Within PBEsol on HSE06 geometries, the V_O-Zr_Hf complex in monoclinic hafnium dioxide (charge +1, spin 1/2, on the O site with 3 Hf at a mean 2.08 Å, about C1 symmetry, nucleus: Hf with 6 O at 2.03 to 2.16 Å, 4.1 Å from the atom with the most spin) (remark: the isotropic part lacks core polarization) is found to have an isotropic ¹⁷⁷Hf hyperfine coupling a of 102 MHz and an axial ¹⁷⁷Hf hyperfine coupling b (A∥ = a + 2b) of 8.51 MHz.